Simulation summary

* TaMo2CrN4 (space group P3m1): PBEsol (remark: doubtful: a missing or small moment may come from starting with too little spin, or none) density of electronic states g(E) within roughly 0.4 eV on either side of the Fermi level 0.428 states/eV per atom